We ran transition-state theory on PBEsol with r²SCAN+rVV10's prefactor on an individual Pd adatom at the Ir(111) B-step with triangular microfacets (remark: the same calculation in r2SCAN+rVV10 missed its lab check on barriers) and found that its k_terrace per path for hopping (T = 25 °C) is 4.9e+08 s⁻¹, its k_terrace per path for hopping (T = 100 °C) is 2.6e+09 s⁻¹, its k_terrace per path for hopping (T = 250 °C) is 1.7e+10 s⁻¹ and its k_terrace per path for hopping (T = 400 °C) is 4.9e+10 s⁻¹.

When an individual Pt adatom at the Zn(0001) B-step with triangular microfacets is calculated with transition-state theory on PBEsol (remark: the same calculation in r2SCAN+rVV10 missed its lab check on barriers; the prefactor is assumed, and may be tenfold off; only a scale, as the barrier is under 3 kT), the k_terrace per path for hopping (T = 25 °C) is 2.7e+12 s⁻¹, the k_terrace per path for hopping (T = 100 °C) is 4e+12 s⁻¹, the k_terrace per path for hopping (T = 250 °C) is 6.8e+12 s⁻¹ and the k_terrace per path for hopping (T = 400 °C) is 9.8e+12 s⁻¹.

When an individual Mn adatom at the Re(0001) B-step with triangular microfacets is calculated with transition-state theory on r²SCAN+rVV10 (remark: this method missed its lab check on barriers), the k_terrace per path for hopping (T = 25 °C) is 2.5e+10 s⁻¹ and the k_terrace per path for hopping (T = 100 °C) is 5.8e+10 s⁻¹.

We ran transition-state theory on RPBE on a single Ni adatom at a B step (with a triangular microfacet) of Co(0001) (remark: the same calculation in r2SCAN+rVV10 missed its lab check on barriers) and found that its k_terrace per path for hopping (T = 25 °C) is 2.2e+10 s⁻¹ and its k_terrace per path for hopping (T = 100 °C) is 5.6e+10 s⁻¹.